{"compound": "cubic gallium(III) phosphide", "system": "silicon interstitial defect (Si_i)", "method": "DFT-HSE06", "shortest Si–P bond length, q = +2 [angstrom]": 2.34}